{"formula": "Li₂CaMgI₆", "sg": "R3", "xc": "r²SCAN", "average volume per atom [Å3/atom]": 34.0}